Relaxed structures from a DFT study of Nb at the coincidence interface of Mo(110) with Ti(0001)

They can include metastable forms and reference structures, such as a clean host or a free molecule. Learned potentials proposed many of the starting structures, and made any amorphous part.

A slab (Mo90NbTi56, net moment 12.7 μB), relaxed in r2SCAN with the first 29 atoms held:
147
Lattice="0 7.7175 0 -13.6428 0 0 0 0 33.23" pbc="T T F"
Ti -8.291 3.054 13.339
Ti -9.329 5.986 13.331
Ti -7.268 0.128 13.408
Ti -10.351 1.197 13.42
Ti -13.25 1.734 13.438
Ti -2.464 1.994 13.427
Ti -5.329 2.305 13.435
Ti -11.328 4.028 13.448
Ti -0.557 4.403 13.429
Ti -3.414 4.654 13.423
Ti -6.286 5.035 13.434
Ti -1.513 7.059 13.43
Ti -4.371 7.33 13.424
Ti -12.299 6.763 13.455
Mo -11.559 0.61 15.735
Mo -0.627 0.633 15.671
Mo -8.83 0.688 15.682
Mo -3.367 0.73 15.662
Mo -6.092 0.772 15.713
Mo -12.452 3.169 15.702
Mo -9.736 3.237 15.693
Mo -1.538 3.235 15.662
Mo -7.003 3.317 15.715
Mo -4.283 3.332 15.669
Mo -13.357 5.752 15.683
Mo -10.648 5.784 15.722
Mo -2.453 5.841 15.659
Mo -7.922 5.859 15.689
Mo -5.194 5.923 15.683
Nb -8.886 3.921 4.858
Ti -2.857 0.378 6.478
Ti -5.8 0.859 6.459
Ti -11.55 2.103 6.474
Ti -0.848 2.591 6.523
Ti -3.827 3.12 6.451
Ti -12.542 4.806 6.484
Ti -1.922 5.351 6.496
Ti -4.872 5.832 6.49
Ti -7.829 6.322 6.467
Ti -13.525 7.528 6.532
Ti -8.699 1.581 6.589
Ti -6.857 3.621 6.595
Ti -10.573 6.975 6.57
Ti -9.652 4.21 7.072
Ti -7.335 0.335 8.695
Ti -13.207 1.508 8.7
Ti -2.501 2.062 8.661
Ti -5.354 2.542 8.672
Ti -0.587 4.332 8.68
Ti -3.514 4.77 8.674
Ti -6.455 5.33 8.71
Ti -12.217 6.473 8.725
Ti -1.538 7.039 8.677
Ti -4.431 7.518 8.665
Ti -10.338 1.081 8.753
Ti -11.485 3.721 8.859
Ti -9.305 6.094 8.936
Ti -8.224 3.034 9.03
Ti -2.873 0.375 11.094
Ti -5.759 0.813 11.082
Ti -0.936 2.654 11.098
Ti -3.813 3.063 11.104
Ti -6.587 3.529 11.134
Ti -9.751 4.162 11.103
Ti -1.928 5.378 11.105
Ti -4.788 5.797 11.098
Ti -7.59 6.232 11.15
Ti -13.64 7.62 11.13
Ti -8.666 1.202 11.167
Ti -11.68 2.094 11.162
Ti -12.676 4.891 11.157
Ti -10.776 7.041 11.163
Mo -10.629 1.949 17.925
Mo -13.37 1.957 17.889
Mo -7.923 1.991 17.934
Mo -5.19 1.994 17.886
Mo -2.457 1.976 17.867
Mo -11.543 4.519 17.91
Mo -8.824 4.548 17.943
Mo -0.636 4.532 17.875
Mo -6.103 4.572 17.896
Mo -3.369 4.557 17.866
Mo -12.459 7.097 17.902
Mo -9.724 7.103 17.941
Mo -7.016 7.144 17.913
Mo -4.279 7.134 17.874
Mo -1.548 7.112 17.869
Mo -11.558 0.684 20.131
Mo -8.821 0.688 20.137
Mo -6.088 0.691 20.123
Mo -3.365 0.694 20.108
Mo -0.643 0.682 20.112
Mo -12.466 3.253 20.123
Mo -9.736 3.262 20.139
Mo -6.996 3.261 20.131
Mo -4.273 3.269 20.111
Mo -1.551 3.259 20.108
Mo -13.375 5.824 20.117
Mo -10.649 5.833 20.136
Mo -7.907 5.832 20.135
Mo -5.181 5.84 20.115
Mo -2.458 5.835 20.106
Mo -2.457 1.975 22.345
Mo -3.365 4.547 22.345
Mo -0.642 4.547 22.347
Mo -4.273 7.12 22.347
Mo -1.55 7.12 22.346
Mo -13.376 1.975 22.35
Mo -10.644 1.974 22.361
Mo -7.912 1.975 22.36
Mo -5.181 1.975 22.352
Mo -11.555 4.546 22.359
Mo -8.822 4.547 22.36
Mo -6.091 4.548 22.356
Mo -12.466 7.119 22.355
Mo -9.733 7.119 22.361
Mo -7.002 7.12 22.359
Mo -11.556 0.689 24.595
Mo -8.823 0.688 24.599
Mo -6.09 0.688 24.594
Mo -3.365 0.689 24.588
Mo -0.641 0.689 24.589
Mo -12.466 3.262 24.593
Mo -9.734 3.261 24.598
Mo -7.001 3.261 24.596
Mo -4.273 3.261 24.59
Mo -1.549 3.261 24.587
Mo -13.375 5.834 24.591
Mo -10.646 5.834 24.597
Mo -7.912 5.834 24.598
Mo -5.182 5.833 24.592
Mo -2.457 5.834 24.587
Mo -13.375 1.978 26.718
Mo -10.646 1.978 26.72
Mo -7.912 1.972 26.719
Mo -5.182 1.972 26.718
Mo -2.457 1.975 26.718
Mo -8.823 4.547 26.719
Mo -6.091 4.544 26.719
Mo -3.364 4.545 26.718
Mo -11.556 4.55 26.72
Mo -0.641 4.55 26.718
Mo -12.466 7.123 26.719
Mo -9.734 7.122 26.719
Mo -7.001 7.116 26.719
Mo -4.272 7.117 26.718
Mo -1.549 7.121 26.718

A slab (Mo90NbTi56, net moment 11.7 μB), relaxed in r2SCAN with the first 29 atoms held:
147
Lattice="0 7.7175 0 -13.6428 0 0 0 0 33.23" pbc="T T F"
Ti -8.291 3.054 13.339
Ti -9.329 5.986 13.331
Ti -7.268 0.128 13.408
Ti -10.351 1.197 13.42
Ti -13.25 1.734 13.438
Ti -2.464 1.994 13.427
Ti -5.329 2.305 13.435
Ti -11.328 4.028 13.448
Ti -0.557 4.403 13.429
Ti -3.414 4.654 13.423
Ti -6.286 5.035 13.434
Ti -1.513 7.059 13.43
Ti -4.371 7.33 13.424
Ti -12.299 6.763 13.455
Mo -11.559 0.61 15.735
Mo -0.627 0.633 15.671
Mo -8.83 0.688 15.682
Mo -3.367 0.73 15.662
Mo -6.092 0.772 15.713
Mo -12.452 3.169 15.702
Mo -9.736 3.237 15.693
Mo -1.538 3.235 15.662
Mo -7.003 3.317 15.715
Mo -4.283 3.332 15.669
Mo -13.357 5.752 15.683
Mo -10.648 5.784 15.722
Mo -2.453 5.841 15.659
Mo -7.922 5.859 15.689
Mo -5.194 5.923 15.683
Nb -12.724 0.071 4.806
Ti -2.796 0.354 6.438
Ti -1.839 5.31 6.44
Ti -5.783 0.88 6.474
Ti -8.744 1.425 6.492
Ti -0.715 2.478 6.471
Ti -3.746 3.058 6.501
Ti -6.729 3.626 6.515
Ti -9.647 4.208 6.515
Ti -12.572 4.973 6.489
Ti -4.746 5.835 6.53
Ti -7.714 6.417 6.485
Ti -11.66 1.956 6.569
Ti -10.739 7 6.576
Ti -13.579 7.553 6.978
Ti -7.37 0.373 8.68
Ti -2.38 2.001 8.66
Ti -5.38 2.554 8.665
Ti -8.343 3.111 8.702
Ti -11.27 3.749 8.701
Ti -0.535 4.318 8.651
Ti -3.448 4.732 8.691
Ti -6.401 5.333 8.674
Ti -9.278 5.91 8.714
Ti -4.443 7.576 8.664
Ti -10.293 0.966 8.76
Ti -1.688 6.938 8.796
Ti -13.185 1.643 8.919
Ti -12.163 6.425 8.933
Ti -2.901 0.369 11.099
Ti -5.767 0.803 11.098
Ti -8.653 1.313 11.146
Ti -0.984 2.667 11.122
Ti -3.85 3.048 11.102
Ti -6.673 3.54 11.092
Ti -9.692 4.169 11.124
Ti -12.638 4.788 11.142
Ti -1.912 5.35 11.112
Ti -4.789 5.798 11.086
Ti -7.642 6.264 11.114
Ti -0.012 7.6 11.102
Ti -11.595 2.081 11.172
Ti -10.646 6.997 11.166
Mo -10.629 1.949 17.925
Mo -13.37 1.958 17.888
Mo -7.923 1.991 17.935
Mo -5.19 1.994 17.886
Mo -2.457 1.977 17.866
Mo -11.542 4.519 17.91
Mo -8.825 4.548 17.943
Mo -0.636 4.532 17.875
Mo -6.104 4.572 17.895
Mo -3.369 4.558 17.866
Mo -12.459 7.097 17.901
Mo -9.724 7.104 17.941
Mo -7.016 7.144 17.913
Mo -4.278 7.135 17.874
Mo -1.547 7.112 17.87
Mo -11.558 0.685 20.131
Mo -8.821 0.688 20.138
Mo -6.088 0.692 20.123
Mo -3.365 0.694 20.108
Mo -0.642 0.682 20.112
Mo -12.466 3.253 20.123
Mo -9.736 3.263 20.139
Mo -6.996 3.261 20.131
Mo -4.273 3.269 20.111
Mo -1.551 3.259 20.108
Mo -13.375 5.824 20.117
Mo -10.649 5.833 20.136
Mo -7.907 5.832 20.136
Mo -5.181 5.841 20.115
Mo -2.457 5.835 20.106
Mo -2.457 1.975 22.346
Mo -3.364 4.548 22.345
Mo -0.641 4.548 22.347
Mo -4.273 7.12 22.347
Mo -1.55 7.12 22.346
Mo -13.375 1.975 22.35
Mo -10.644 1.974 22.362
Mo -7.912 1.975 22.36
Mo -5.181 1.975 22.352
Mo -11.555 4.546 22.36
Mo -8.822 4.547 22.36
Mo -6.091 4.548 22.356
Mo -12.466 7.12 22.355
Mo -9.733 7.119 22.361
Mo -7.001 7.121 22.359
Mo -11.556 0.689 24.595
Mo -8.823 0.689 24.599
Mo -6.09 0.688 24.594
Mo -3.365 0.689 24.588
Mo -0.64 0.689 24.589
Mo -12.466 3.262 24.593
Mo -9.734 3.261 24.598
Mo -7 3.261 24.596
Mo -4.273 3.261 24.59
Mo -1.549 3.261 24.587
Mo -13.374 5.834 24.591
Mo -10.646 5.834 24.597
Mo -7.911 5.834 24.598
Mo -5.181 5.833 24.592
Mo -2.457 5.834 24.587
Mo -13.375 1.978 26.719
Mo -10.645 1.978 26.72
Mo -7.912 1.973 26.719
Mo -5.181 1.972 26.718
Mo -2.456 1.975 26.718
Mo -8.823 4.547 26.719
Mo -6.091 4.544 26.719
Mo -3.364 4.546 26.718
Mo -11.556 4.55 26.72
Mo -0.641 4.551 26.718
Mo -12.466 7.123 26.719
Mo -9.734 7.122 26.719
Mo -7.001 7.117 26.719
Mo -4.272 7.117 26.718
Mo -1.549 7.122 26.718

A slab (Mo90NbTi56, net moment 9.6 μB), relaxed in r2SCAN with the first 29 atoms held:
147
Lattice="0 7.7175 0 -13.6428 0 0 0 0 33.23" pbc="T T F"
Ti -8.291 3.054 13.339
Ti -9.329 5.986 13.331
Ti -7.268 0.128 13.408
Ti -10.351 1.197 13.42
Ti -13.25 1.734 13.438
Ti -2.464 1.994 13.427
Ti -5.329 2.305 13.435
Ti -11.328 4.028 13.448
Ti -0.557 4.403 13.429
Ti -3.414 4.654 13.423
Ti -6.286 5.035 13.434
Ti -1.513 7.059 13.43
Ti -4.371 7.33 13.424
Ti -12.299 6.763 13.455
Mo -11.559 0.61 15.735
Mo -0.627 0.633 15.671
Mo -8.83 0.688 15.682
Mo -3.367 0.73 15.662
Mo -6.092 0.772 15.713
Mo -12.452 3.169 15.702
Mo -9.736 3.237 15.693
Mo -1.538 3.235 15.662
Mo -7.003 3.317 15.715
Mo -4.283 3.332 15.669
Mo -13.357 5.752 15.683
Mo -10.648 5.784 15.722
Mo -2.453 5.841 15.659
Mo -7.922 5.859 15.689
Mo -5.194 5.923 15.683
Nb -10.362 6.24 4.846
Ti -6.76 3.646 6.446
Ti -2.88 0.381 6.47
Ti -5.846 0.859 6.528
Ti -8.777 1.388 6.481
Ti -11.57 2.071 6.536
Ti -0.867 2.538 6.522
Ti -3.816 3.113 6.463
Ti -12.497 4.881 6.488
Ti -1.844 5.341 6.491
Ti -4.816 5.855 6.465
Ti -7.895 6.353 6.539
Ti -13.432 7.53 6.452
Ti -9.708 4.309 6.691
Ti -10.626 6.985 7.081
Ti -1.536 7.075 8.643
Ti -7.459 0.336 8.708
Ti -13.187 1.49 8.711
Ti -2.515 2.056 8.676
Ti -5.402 2.576 8.653
Ti -8.247 3.08 8.711
Ti -0.558 4.257 8.68
Ti -3.475 4.797 8.657
Ti -6.368 5.323 8.664
Ti -4.454 7.516 8.672
Ti -11.367 3.816 8.801
Ti -10.291 1.199 8.907
Ti -12.451 6.475 8.887
Ti -9.194 5.842 9.045
Ti -2.893 0.368 11.099
Ti -5.746 0.81 11.088
Ti -0.966 2.648 11.11
Ti -3.84 3.081 11.096
Ti -6.689 3.54 11.084
Ti -1.905 5.384 11.086
Ti -4.776 5.783 11.104
Ti -10.755 7.017 11.099
Ti -0.034 7.643 11.143
Ti -8.606 1.269 11.165
Ti -11.746 2.117 11.167
Ti -9.684 4.023 11.153
Ti -12.659 4.871 11.17
Ti -7.555 6.259 11.162
Mo -10.629 1.949 17.925
Mo -13.37 1.957 17.888
Mo -7.923 1.991 17.934
Mo -5.19 1.994 17.885
Mo -2.458 1.976 17.867
Mo -11.542 4.519 17.91
Mo -8.825 4.548 17.943
Mo -0.636 4.532 17.875
Mo -6.104 4.572 17.895
Mo -3.368 4.557 17.866
Mo -12.46 7.097 17.903
Mo -9.724 7.103 17.941
Mo -7.016 7.144 17.914
Mo -4.279 7.134 17.874
Mo -1.547 7.113 17.869
Mo -11.558 0.685 20.131
Mo -8.821 0.688 20.137
Mo -6.088 0.692 20.124
Mo -3.365 0.694 20.108
Mo -0.643 0.682 20.112
Mo -12.466 3.253 20.123
Mo -9.736 3.263 20.138
Mo -6.996 3.261 20.131
Mo -4.273 3.27 20.111
Mo -1.551 3.259 20.108
Mo -13.375 5.824 20.117
Mo -10.649 5.833 20.136
Mo -7.907 5.832 20.136
Mo -5.181 5.841 20.115
Mo -2.458 5.835 20.106
Mo -2.457 1.975 22.346
Mo -3.364 4.548 22.345
Mo -0.642 4.547 22.347
Mo -4.273 7.12 22.347
Mo -1.55 7.12 22.346
Mo -13.376 1.975 22.35
Mo -10.644 1.974 22.361
Mo -7.912 1.975 22.36
Mo -5.181 1.975 22.352
Mo -11.555 4.546 22.36
Mo -8.822 4.547 22.36
Mo -6.091 4.548 22.356
Mo -12.466 7.12 22.355
Mo -9.733 7.119 22.361
Mo -7.002 7.12 22.359
Mo -11.556 0.689 24.595
Mo -8.823 0.689 24.599
Mo -6.09 0.688 24.594
Mo -3.365 0.689 24.588
Mo -0.64 0.689 24.589
Mo -12.466 3.262 24.593
Mo -9.734 3.261 24.599
Mo -7 3.261 24.596
Mo -4.273 3.261 24.59
Mo -1.549 3.261 24.587
Mo -13.375 5.834 24.591
Mo -10.646 5.834 24.597
Mo -7.912 5.834 24.598
Mo -5.182 5.833 24.592
Mo -2.457 5.834 24.587
Mo -13.375 1.978 26.719
Mo -10.645 1.978 26.72
Mo -7.912 1.972 26.719
Mo -5.182 1.972 26.718
Mo -2.457 1.975 26.718
Mo -8.823 4.547 26.719
Mo -6.091 4.544 26.719
Mo -3.364 4.546 26.718
Mo -11.556 4.55 26.719
Mo -0.641 4.55 26.718
Mo -12.466 7.123 26.719
Mo -9.734 7.122 26.719
Mo -7.001 7.116 26.719
Mo -4.272 7.117 26.718
Mo -1.549 7.122 26.718
